At the DFT (PBEsol) level, InAlZnO₄ (indium aluminum zinc oxide) in R3m shows an electron effective mass of 0.25 electron masses.